Computed values

Crystal & System & Method & Remark & Result \\
\hline
gaseous Fe(CO)2(CNMe) & name: dicarbonyl(methyl isocyanide)iron & ωB97M-V//ωB97X-D3(BJ) & not checked against measurements; a ground state's spin is unsure & adiabatic ionization energy 5.70 eV \\
gaseous InMe(OMe)2 & name: dimethoxo(methyl)indium & r2SCAN-D4//ωB97X-D3(BJ) & not checked against measurements & adiabatic ionization energy 8.26 eV; adiabatic electron affinity 1.10 eV; anion vertical detachment energy 1.86 eV \\
gaseous BBrI & name: bromoiodoboron & r2SCAN-D4//ωB97X-D3(BJ) & - & adiabatic ionization energy 7.06 eV \\
gaseous NbCl5(PH3) & name: pentachloro(phosphine)niobium & ωB97M-V//ωB97X-D3(BJ) & not checked against measurements; DFT may falsely share the charge between the ion's pieces & adiabatic ionization energy (the cation is in loosely held pieces) 9.30 eV \\
gaseous BCl2(NSi2H6) & name: dichloro(disilylamino)borane & PBE0-D3(BJ)//ωB97X-D3(BJ) & not checked against measurements & adiabatic ionization energy 9.54 eV \\
gaseous BMe2(NEt2) & name: (diethylamino)dimethylborane & PBE0-D3(BJ)//ωB97X-D3(BJ) & not checked against measurements & adiabatic ionization energy 8.03 eV \\
gaseous ScH2 & name: scandium dihydride & CCSD(T)//ωB97X-D3(BJ) & not checked against measurements; a ground state's spin is unsure & adiabatic ionization energy 6.70 eV \\
gaseous [Al(NMe2)3]2 & name: tris(dimethylamido)aluminium dimer & r2SCAN-D4//ωB97X-D3(BJ) & not checked against measurements & adiabatic ionization energy (the cation is rearranged) 6.56 eV \\
gaseous BEt & name: ethylboron & ωB97M-V//ωB97X-D3(BJ) & not checked against measurements & adiabatic ionization energy (the cation is rearranged) 8.51 eV \\
gaseous Sc(SiMe3)Cl & name: chloro(trimethylsilyl)scandium & ωB97M-V//ωB97X-D3(BJ) & not checked against measurements & adiabatic ionization energy (the cation is rearranged) 5.90 eV \\
gaseous BMeEt & name: ethyl(methyl)boron & ωB97M-V//ωB97X-D3(BJ) & - & adiabatic ionization energy 5.81 eV \\
gaseous CuI2 & name: copper diiodide & r2SCAN-D4//ωB97X-D3(BJ) & not checked against measurements; the double hybrid and the other functionals disagree; includes a large, rough spin-orbit shift; a ground state's spin is unsure & adiabatic ionization energy 8.86 eV \\